Simulation summary

We ran DFT (r2SCAN) on cubic YAu2Bi [Fm-3m] and found that its absorptive part of the interband relative permittivity at 0.5 eV is 97, its absorptive part of the interband relative permittivity at 0.75 eV is 76, its absorptive part of the interband relative permittivity at 1 eV is 48, its absorptive part of the interband relative permittivity at 1.25 eV is 37, its absorptive part of the interband relative permittivity at 1.5 eV is 24 and its absorptive part of the interband relative permittivity at 2 eV is 22. We ran DFT (r2SCAN) on hexagonal YPdAl and found that its absorptive part of the interband relative permittivity at 0.5 eV is 60, its absorptive part of the interband relative permittivity at 0.75 eV is 53, its absorptive part of the interband relative permittivity at 1 eV is 33, its absorptive part of the interband relative permittivity at 1.25 eV is 22, its absorptive part of the interband relative permittivity at 1.5 eV is 15 and its absorptive part of the interband relative permittivity at 2 eV is 14. When monoclinic Pd5Ag2Au5 [C2/m] is calculated with DFT (r2SCAN), the absorptive part of the interband relative permittivity at 3 eV is 11 and the absorptive part of the interband relative permittivity at 5 eV is 4.9. When orthorhombic Pd5Te [Cmmm] is calculated with DFT (r2SCAN), the absorptive part of the interband relative permittivity at 0.5 eV is 100, the absorptive part of the interband relative permittivity at 0.75 eV is 67, the absorptive part of the interband relative permittivity at 1 eV is 50, the absorptive part of the interband relative permittivity at 1.25 eV is 35, the absorptive part of the interband relative permittivity at 1.5 eV is 30 and the absorptive part of the interband relative permittivity at 2 eV is 22. We ran DFT (r2SCAN) on hexagonal TiRhSn [P-62m] and found that its absorptive part of the interband relative permittivity at 0.5 eV is 24, its absorptive part of the interband relative permittivity at 0.75 eV is 31, its absorptive part of the interband relative permittivity at 1 eV is 26, its absorptive part of the interband relative permittivity at 1.25 eV is 25, its absorptive part of the interband relative permittivity at 1.5 eV is 29 and its absorptive part of the interband relative permittivity at 2 eV is 29. When hexagonal Pd2ZrIn [P63/mmc] is calculated with DFT (r2SCAN), the absorptive part of the interband relative permittivity at 3 eV is 16 and the absorptive part of the interband relative permittivity at 5 eV is 6.9. When tetragonal La5In4Ga [P4/mmm] is calculated with DFT (r2SCAN), the absorptive part of the interband relative permittivity at 3 eV is 9.3 and the absorptive part of the interband relative permittivity at 5 eV is 5.6. We ran DFT (r2SCAN) on tetragonal Ti3TaFe2 [P4/mmm] and found that its absorptive part of the interband relative permittivity at 0.5 eV is 57, its absorptive part of the interband relative permittivity at 0.75 eV is 49, its absorptive part of the interband relative permittivity at 1 eV is 43, its absorptive part of the interband relative permittivity at 1.25 eV is 37, its absorptive part of the interband relative permittivity at 1.5 eV is 28 and its absorptive part of the interband relative permittivity at 2 eV is 25. We ran DFT (r2SCAN) on Zr4SnGe [P4/mcc] and found that its absorptive part of the interband relative permittivity at 3 eV is 13 and its absorptive part of the interband relative permittivity at 5 eV is 11. When tetragonal YScAl2 [P4/mmm] is calculated with DFT (r2SCAN), the absorptive part of the interband relative permittivity at 3 eV is 16 and the absorptive part of the interband relative permittivity at 5 eV is 4.9. When tetragonal LaYAg [I4mm] is calculated with DFT (r2SCAN), the absorptive part of the interband relative permittivity at 3 eV is 8.9 and the absorptive part of the interband relative permittivity at 5 eV is 4.6. When Ti5TaFe4 [P4/mmm] is calculated with DFT (r2SCAN), the absorptive part of the interband relative permittivity at 0.5 eV is 38, the absorptive part of the interband relative permittivity at 0.75 eV is 30, the absorptive part of the interband relative permittivity at 1 eV is 35, the absorptive part of the interband relative permittivity at 1.25 eV is 30, the absorptive part of the interband relative permittivity at 1.5 eV is 29 and the absorptive part of the interband relative permittivity at 2 eV is 33. When Mn3Sn [Pm-3n] is calculated with DFT (r2SCAN), the absorptive part of the interband relative permittivity at 0.5 eV is 50, the absorptive part of the interband relative permittivity at 0.75 eV is 44, the absorptive part of the interband relative permittivity at 1 eV is 35, the absorptive part of the interband relative permittivity at 1.25 eV is 32, the absorptive part of the interband relative permittivity at 1.5 eV is 26 and the absorptive part of the interband relative permittivity at 2 eV is 18. When Sc6BSe5 [C2/m] is calculated with DFT (r2SCAN), the absorptive part of the interband relative permittivity at 3 eV is 4.3 and the absorptive part of the interband relative permittivity at 5 eV is 7.6. When orthorhombic ScCo2B6 [Immm] is calculated with DFT (r2SCAN), the absorptive part of the interband relative permittivity at 3 eV is 13 and the absorptive part of the interband relative permittivity at 5 eV is 10. When tetragonal SrAg2Al2 [I4/mmm] is calculated with DFT (r2SCAN), the absorptive part of the interband relative permittivity at 3 eV is 6.4 and the absorptive part of the interband relative permittivity at 5 eV is 3.8. When tetragonal CaIr2Al2 [P4/nmm] is calculated with DFT (r2SCAN), the absorptive part of the interband relative permittivity at 3 eV is 13 and the absorptive part of the interband relative permittivity at 5 eV is 4.9. When orthorhombic CuAg8 [Immm] is calculated with DFT (r2SCAN), the absorptive part of the interband relative permittivity at 0.5 eV is 5.2, the absorptive part of the interband relative permittivity at 0.75 eV is 1.4, the absorptive part of the interband relative permittivity at 1 eV is 0.57, the absorptive part of the interband relative permittivity at 1.25 eV is 0.30, the absorptive part of the interband relative permittivity at 1.5 eV is 0.17 and the absorptive part of the interband relative permittivity at 2 eV is 0.46. We ran r²SCAN+U on tetragonal MnIrO4 [I41md] and found that its absorptive part of the interband relative permittivity at 0.5 eV is 25, its absorptive part of the interband relative permittivity at 0.75 eV is 21, its absorptive part of the interband relative permittivity at 1 eV is 12, its absorptive part of the interband relative permittivity at 1.25 eV is 10, its absorptive part of the interband relative permittivity at 1.5 eV is 7.6 and its absorptive part of the interband relative permittivity at 2 eV is 4.5. We ran DFT (r2SCAN) on tetragonal VNi4Zn3 [P4/mmm] and found that its absorptive part of the interband relative permittivity at 3 eV is 12 and its absorptive part of the interband relative permittivity at 5 eV is 8.7. We ran DFT (r2SCAN) on cubic SrNiP [P213] and found that its absorptive part of the interband relative permittivity at 3 eV is 6.8 and its absorptive part of the interband relative permittivity at 5 eV is 8.4. We ran DFT (r2SCAN) on orthorhombic Ag2AuZn3 [Fmmm] and found that its absorptive part of the interband relative permittivity at 0.5 eV is 102, its absorptive part of the interband relative permittivity at 0.75 eV is 39, its absorptive part of the interband relative permittivity at 1 eV is 25, its absorptive part of the interband relative permittivity at 1.25 eV is 24, its absorptive part of the interband relative permittivity at 1.5 eV is 27 and its absorptive part of the interband relative permittivity at 2 eV is 13. When cubic LuCu6O8I [Fm-3m] is calculated with DFT (r2SCAN), the absorptive part of the interband relative permittivity at 0.5 eV is 11, the absorptive part of the interband relative permittivity at 0.75 eV is 5.4, the absorptive part of the interband relative permittivity at 1 eV is 8.9, the absorptive part of the interband relative permittivity at 1.25 eV is 5.2, the absorptive part of the interband relative permittivity at 1.5 eV is 6.4 and the absorptive part of the interband relative permittivity at 2 eV is 6.9. We ran DFT (r2SCAN) on W6Mo [R-3] and found that its absorptive part of the interband relative permittivity at 3 eV is 21 and its absorptive part of the interband relative permittivity at 5 eV is 21.